{"compound": "RbBeCl3", "space_group": "Cmc21", "system": "+2.4% uniaxial strain along [001], other dimensions held", "method": "r²SCAN", "nearest-neighbor distance averaged over all atoms [Å]": 2.277, "shortest bond length from Rb to its first coordination sphere [Å]": 3.371, "distance from Rb to its farthest first-shell neighbor [Å]": 3.880}
{"compound": "Pb₃S₂Se", "space_group": "Cmc2₁", "system": "lattice fixed to that of Hg₃S₂Se", "method": "GGA-PBEsol", "nearest-neighbor distance averaged over all atoms [Å]": 2.692, "avg. NN distance at the Pb site (4 neighbors) [Å]": 2.862}
{"compound": "barium tin oxide BaSn₂O₃", "space_group": "C2/c", "system": "+0.75% shear deformation between [001] and [010]", "method": "r²SCAN", "nearest-neighbor distance averaged over all atoms [Å]": 2.162, "shortest bond length from Ba to its first coordination sphere [Å]": 2.633, "distance from Ba to its farthest first-shell neighbor [Å]": 2.707}
{"compound": "ordered ScSi₁.₅Ge₀.₅", "space_group": "R-3m", "system": "lattice fixed to that of Sc₂Al₃Ge", "method": "r²SCAN", "nearest-neighbor distance averaged over all atoms [Å]": 2.799, "avg. NN distance at the Si site (6 neighbors) [Å]": 2.654}